- Ir2 Ru1 W3 [P4/mmm], (101) surface, 5.4 Å slab: r2SCAN density of states within about 0.2 eV of the Fermi energy 0.776 states/eV per atom
- C1 Hf4 N3 [P4/mmm]: HSE12s density of states within about 0.2 eV of the Fermi energy 0.227 states/eV per atom
- Sr2Ag [C2/m], (001) surface, 7.5 Å film: r2SCAN density of states within about 0.2 eV of the Fermi energy 0.909 states/eV per atom
- Hf1 Nb1 Ta1 [I4mm]: r2SCAN+SOC density of states within about 0.2 eV of the Fermi energy 1.278 states/eV per atom, average band velocity magnitude at EF 3.789 10⁵ m/s
- ZrTaSi [I4/mmm], (001) surface, 14.6 Å film: GAM (remark: doubtful) density of states within about 0.2 eV of the Fermi energy 0.599 states/eV per atom
- Pd1 Sc2 Zn6 [C2/m], (100) surface, 9.0 Å slab: HSE06 density of states within about 0.2 eV of the Fermi energy 0.362 states/eV per atom
- Co1 La3 [Pnma], (001) surface, 13.0 Å slab: HSE06 density of states within about 0.2 eV of the Fermi energy 0.912 states/eV per atom
- H2 Hf2 Pd1 [I4/mmm], (101) surface, 12.2 Å slab: rev-vdW-DF2 density of states within about 0.2 eV of the Fermi energy 0.628 states/eV per atom